Simulation summary

We ran r²SCAN+rVV10 on orthorhombic H₂O₂Se₂Zn₃ (space group Fdd2) and found that its E_f is -1.00 eV atom⁻¹.

We ran the study of a defect in DD-RSH-CAM (with r²SCAN+rVV10's lattice and size correction) on interstitial H in Sn2O3 (space group R-3) and found that its EA − E_VBM of the defect (DD-RSH-CAM) is 2.49 eV, its DD-RSH-CAM depth of the defect's deepest level from the nearer band edge is 1.48 eV, its depth of the hydrogen interstitial donor level below the conduction band edge, from DD-RSH-CAM is 1.48 eV and its DD-RSH-CAM defect formation energy of the +1 hydrogen interstitial at the valence band edge (relative to gaseous H₂) is -0.62 eV.

We ran HSE on BaSi2O5 (space group P21/c) and found that its calculated band-gap energy is 6.57 eV.

When tetragonal ordered Mg₀.₅Hg₀.₂₅Cd₀.₂₅S (space group I-42m) is calculated with DD-r²SCANH with spin-orbit coupling, the calculated band-gap energy is 3.17 eV.

We ran r²SCAN on tetragonal ordered Ba₀.₁₂₅Ca₀.₈₇₅CuN (space group I-4m2) and found that its total magnetic moment per atom is 0.00 Bohr magnetons per atom.

When (HCl)(PF5)7 (space group Amm2) is calculated with r²SCAN+rVV10, the density is 2.56 g cm⁻³, the decomposition energy (negative if stable) is 8 meV atom⁻¹ and the cohesive energy is 4.07 eV atom⁻¹.

When trigonal As₆Sn₅ (space group P-3m1) (without spin polarization) is calculated with r²SCAN, the cell volume per atom is 26.6 Å³/atom.

We ran r²SCAN+rVV10 on Cs2GaBTe5 (space group P-1) and found that its calculated band-gap energy is 1.62 eV.

When monoclinic FeGaO₈V₂ (space group C2/m) is calculated with r²SCAN+U, the E_f is -2.16 eV atom⁻¹.

We ran r²SCAN+rVV10 on K2BaSiTe4 (space group P-421c) and found that its calculated band-gap energy is 1.46 eV.

We ran r²SCAN on orthorhombic NbO₅V (space group Pnma) and found that its ε_elec from r2SCAN is 4.89.

We ran r²SCAN+U on monoclinic Ce₈O₂₀Pt₂Zr (space group C2/m) and found that its elastic shear modulus is 71 GPa and its Young modulus is 188 GPa.

We ran rev-vdW-DF2 on triclinic Br₈Cl₇Ga₈Sb (space group P1) and found that its density is 3.56 g cm⁻³.

We ran r²SCAN on rhombohedral Ba₉O₂Pd₆ (space group R-3) (face: (0 0 1)) and found that its γ_(001) for the most stable termination is 0.33 J m⁻² and its work function of the most stable (001) termination is 2.33 eV.

When K3SiH3S2 (space group I4cm) is calculated with HSEsol, the E_f is -0.71 eV atom⁻¹.

When tetragonal YZn₁₂ (space group I4/mmm) is calculated with r²SCAN, the density is 7.40 g cm⁻³, the decomposition energy (negative if stable) is 0 meV atom⁻¹, the cohesive energy is 1.89 eV atom⁻¹ and the D(EF) is 0.18 per eV per atom.

We ran r²SCAN+rVV10 on monoclinic FeRbSe₂ (space group C2/c) and found that its compression modulus is 20 GPa.

We ran r²SCAN+rVV10 on rhombohedral Bi₂LiTe₄ (space group R-3m) and found that its elastic shear modulus is 6 GPa and its Young modulus is 16 GPa.

When hexagonal AlH₂RuTh (space group P6₃/mmc) is calculated with r²SCAN, the elastic shear modulus is 35 GPa and the Young modulus is 96 GPa.

When tetragonal CuGaSiTe₄ (space group I-4) is calculated with r²SCAN+rVV10, the compression modulus is 43 GPa.

When monoclinic AuLa₂Si₂ (space group C2/m) is calculated with r²SCAN, the E_f is -0.86 eV atom⁻¹.

When orthorhombic MgSb₂ (space group Immm) is calculated with r²SCAN+rVV10, the density is 5.73 g cm⁻³, the decomposition energy (negative if stable) is 140 meV atom⁻¹, the cohesive energy is 2.60 eV atom⁻¹ and the D(EF) is 0.37 per eV per atom.

When the (22-1) surface of Cu2CdGeO4 (space group C2/c) is calculated with r²SCAN, the surface energy is 0.72 J m⁻².

When tetragonal Au₂Mg (space group I4/mmm) is calculated with r²SCAN, the compression modulus is 108 GPa.